Simulation summary

Formula; Space group; Case; Method; Remark; Result
AlHg2CsSe4; I222, no. 23; -; r²SCAN+rVV10; -; "field gradient Vzz (Hg) -63.8 ×10²¹ V/m²; field gradient's asymmetry (Hg) 0.03"
InAuRh2; P4/mmm, no. 123; gold-197 Mössbauer spectra; r²SCAN; -; "quadrupole splitting (Au) 0.31 mm/s; field gradient Vzz (Au) 2.92 ×10²¹ V/m²; field gradient's asymmetry (Au) 0.00"
IrCoSrO6; P312, no. 149; iridium-193 Mössbauer spectra; r²SCAN; -; "quadrupole splitting (Ir) 1.78 mm/s; field gradient Vzz (Ir) 11.2 ×10²¹ V/m²; field gradient's asymmetry (Ir) 0.38"
double perovskite Ba2ScTaO6; Fm-3m; Mg on Sc's site, in the growth that favours it most; r²SCAN with HSE06 band edges; -; formation energy with Fermi level in mid gap -0.72 eV
Pm-3n V3Sn(100) on Pm-3m CsPbCl3(100); -; -; r²SCAN+rVV10 with HSE06 band edges; this method failed a lab check: a barrier's change between two metals on one substrate; electron barrier 1.00 eV
Ga3Zn4AuCa2; P-4m2, no. 115; gold-197 Mössbauer spectra; r²SCAN; -; "quadrupole splitting (Au) -0.37 mm/s; field gradient Vzz (Au) -3.50 ×10²¹ V/m²; field gradient's asymmetry (Au) 0.00"
SrMg4Au2; P42/mnm; -; r²SCAN; -; "field gradient Vzz (Au) 16.2 ×10²¹ V/m²; field gradient's asymmetry (Au) 0.26; quadrupole coupling size (Au) 214 MHz; highest NQR line (Au) 108 MHz"
KSc2F7; Cmmm; Hf on Sc's site, in the growth that favours it most; r²SCAN with HSE06 band edges; further charges may be stable; "formation energy with Fermi level at valence band top (charge +1) -6.56 eV; formation energy with Fermi level at valence band top (charge 0) 0.26 eV; formation energy with Fermi level at valence band top (charge -1) 8.95 eV"
Os2NiSr3O9; P-3m1, no. 164; -; r²SCAN; -; "Neel temperature 319 K; Curie Weiss temperature -494 K; magnon bandwidth 182 meV; fastest magnon speed 32 km/s; slowest magnon speed 14 km/s"
BiNa2F6; P4_2/mnm, no. 136; -; r²SCAN; -; "electrons per atom (filled shells, Bi 6s) 1.5; band centre from the valence band top (filled shells, Bi 6s) -8.09 eV; electrons per atom (filled shells, Bi 6p) 0.9; band centre from the valence band top (filled shells, Bi 6p) -4.84 eV; electrons per atom (filled shells, F 2p) 5.6; band centre from the valence band top (filled shells, F 2p) -3.23 eV"
Sn4Au4Hf3; I-42m, no. 121; -; r²SCAN; -; "field gradient Vzz (Au) 5.73 ×10²¹ V/m²; field gradient's asymmetry (Au) 0.33; quadrupole coupling size (Au) 75.8 MHz; highest NQR line (Au) 38.6 MHz"
GaCrTaC; P-3m1, no. 164; -; r²SCAN with spin–orbit coupling; -; orbital moments (spins along c, Cr) -0.013 μB
HgPbRbBr5; C2/c, no. 15; -; r²SCAN+rVV10; -; "field gradient Vzz (Hg) -10.9 ×10²¹ V/m²; field gradient's asymmetry (Hg) 0.33; quadrupole coupling size (Hg) 102 MHz; highest NQR line (Hg) 51.8 MHz"
Fe2TaTi3; P4/mmm, no. 123; -; r²SCAN with spin–orbit coupling; -; "orbital moments (spins along c, Ta) -0.008 μB; orbital moments (spins along c, Fe) 0.020 μB; orbital moments (spins along a, Fe) 0.024 μB"
Co2BiO6; P-31m, no. 162; -; HSE06; -; sizes of the largest moments within atomic spheres (Co) 1.02 μB
Ti2Co2Zn; P4/mbm; -; r²SCAN with spin–orbit coupling; -; "orbital moments (spins along c, Co) 0.032 μB; orbital moments (spins along a, Co) 0.030 μB"
SnZnCu2Te3Se; Cm, no. 8; -; r²SCAN+rVV10; -; "rms displacement at 298 K (Sn, a) 0.106 Å; rms displacement at 298 K (Sn, b) 0.105 Å; rms displacement at 298 K (Sn, c) 0.104 Å; rms displacement at 298 K (Te, a) 0.108 Å; rms displacement at 298 K (Te, b) 0.105 Å; rms displacement at 298 K (Te, c) 0.106 Å"
Al4SiO8; C2/m; Ti on Al's site, site 4i at 0.24 0 0.64, in the growth that favours it most; r²SCAN with HSE06 band edges; -; formation energy with Fermi level in mid gap 0.40 eV
GaZn2La5; I4/mcm, no. 140; -; r²SCAN; -; highest NQR line (Ga) 6.49 MHz
WMg3N4; Pmn2_1, no. 31; tungsten on the magnesium site, Wyckoff site 4b, x = 0.25, y = 0.33, z = 0.5, growth conditions minimizing the defect formation energy; r²SCAN with HSE06 band edges; -; "formation energy with Fermi level at valence band top (charge +4) -3.52 eV; formation energy with Fermi level at valence band top (charge +3) -2.47 eV; formation energy with Fermi level at valence band top (charge +2) -0.72 eV; formation energy with Fermi level at valence band top (charge +1) 1.57 eV"
amorphous Sb10Se90; -; -; r²SCAN+rVV10; -; "mean coordination 2.110; formation energy 0.023 eV/atom"
Sr2OI2; Ibam, no. 72; p-type carriers; HSE06 with spin–orbit coupling; -; "Seebeck coefficient at 900 K (doping 1e+18 per cm³) 716 μV/K; Seebeck coefficient at 900 K (doping 1e+19 per cm³) 518 μV/K; Seebeck coefficient at 900 K (doping 1e+20 per cm³) 324 μV/K; Seebeck coefficient at 900 K (doping 1e+21 per cm³) 146 μV/K"
MgBa2AsP; Cmc2_1, no. 36; -; HSE06 with spin–orbit coupling; -; "undoped conductivity over relaxation time (a, 600 K) 1.3e-05 ×10¹⁸ per Ω m s; undoped conductivity over relaxation time (b, 600 K) 3e-06 ×10¹⁸ per Ω m s; undoped conductivity over relaxation time (c, 600 K) 4.3e-06 ×10¹⁸ per Ω m s"
ZrHf3O8; P1, no. 1; -; r²SCAN; -; "electron polaron mass 6.1 m_e; hole polaron mass 5.5 m_e"
Sn2CrZr6; P-62m, no. 189; -; r²SCAN; -; Curie Weiss temperature -119 K
AuBaO2; P6_3/mmc, no. 194; gold-197 Mössbauer spectra; r²SCAN; -; "quadrupole splitting (Au) -5.84 mm/s; field gradient Vzz (Au) -55.1 ×10²¹ V/m²; field gradient's asymmetry (Au) 0.00"
GaIn2Y6; P-62m, no. 189; -; r²SCAN; -; universal anisotropy index 0.89
OsCs4O6; R-3c, no. 167; osmium-189 Mössbauer spectra; r²SCAN; -; "quadrupole coupling (Os) -1.50 mm/s; field gradient Vzz (Os) -2.10 ×10²¹ V/m²; field gradient's asymmetry (Os) 0.00"
Zn4PtPd2; Cmmm, no. 65; -; r²SCAN; -; "field gradient Vzz (Pt) 21.8 ×10²¹ V/m²; field gradient's asymmetry (Pt) 0.47"
Zn2Pd9Co; P4/mmm, no. 123; -; r²SCAN with spin–orbit coupling; -; orbital moments (spins along a, Co) 0.085 μB
C44H28LiN4; P-1, no. 2; -; r²SCAN+rVV10; -; calculated least direct gap 0.57 eV
CoHf4Ge; P4/mcc, no. 124; -; r²SCAN with spin–orbit coupling; -; "magnetic anisotropy constant 0.19 MJ/m³; magnetic anisotropy energy 0.13 meV per magnetic atom"